DFT results

Q: What does r2SCANh give for fluorite TbO2 in Fm-3m (4f electrons in the valence)?
A: The a is 5.232 Å.
As measured, it has a = 5.22 Å (fluorite type).